Hf2Ge [I4/mcm], uniaxial strain ε = +4.5% along [100]; hybrid DFT (HSE06) (remark: doubtful); density of states within about 0.2 eV of the Fermi level 0.311 states/eV per atom